Calculated properties

Crystal & Space group & Case & Functional & Remark & Result \\
\hline
InGaZnO$_{4}$ in the amorphous state & - & Zn atom (with a share of the trapped electrons; neighbours O at 2.08, 2.15, 2.22 and 2.23 Å; nearest metal In at 2.56 Å; 4.61 Å from the defect) at interstitial H (charge -1; as a hydroxyl; nearest metals Ga at 2.3 Å, In at 2.4 Å, Ga at 2.4 Å, Ga at 2.6 Å and In at 3.0 Å) & r²SCAN & not checked against measurements; a learned potential made the glass; metals trap two of the electrons, and in HSE06 such forms are almost never as stable as charge +1; includes a lasting rearrangement of the glass; without the cell's charged background, about 0.2 eV higher per unit of positive charge; with the core hole its sign may differ & initial-state Zn 1s core-level binding energy shift relative to the Zn average in the defect-free film 0.72 eV; initial-state Zn 1s core-level binding energy shift relative to the same atom in the defect-free structure 0.69 eV \\
Cu & Fm$\bar{3}$m & atomic Cl adsorbate on the (111)-oriented surface, stepped (557) surface, unreconstructed, close-packed {100}-faceted steps, 12.4 Å terraces, Cl adsorbed every 7.6 Å along the step, coordinated to 2 step-edge Cu & GGA-PBEsol & converged only to about 0.04 eV & work function change relative to the clean surface 0.35 eV \\
hydroxylated monoclinic HfO2(001), with 7.6 bridging OH per nm², after adsorbing 7.6 HF per nm² & - & 1.05 nm² cell & r2SCAN+rVV10 & a rebuilt layer, which a real surface needn't reach & mean Bader charge per added hydrogen atom bonded to 1 O 0.63 e; ⟨d(H–O)⟩ for added H bonded to 1 O 0.976 Å \\
wurtzite AlN co-doped with Zn (25% of cation sites) and Si (25% of cation sites) & - & fully relaxed Al$_{24}$Zn$_{12}$Si$_{12}$N$_{48}$ supercell, one special quasi-random structure & LDA & the same calculation in HSE06 missed its lab check & theoretical electronic band gap (counting any defect levels) 2.44 eV \\